Computed values

formula; symmetry; functional; volume per atom [Å³ per atom]
LaCuCdAs2; P3m1, no. 156; PET-OMAD-S (machine-learned potential); 22.5
In7P6Sb; Cm, no. 8; DFT (PBEsol); 26.5
LuGaH4F2; I4/mmm, no. 139; SevenNet-l3i5 (machine-learned potential); 14.5
Cs6H4ClF; C2/m, no. 12; r2SCAN meta-GGA; 33.2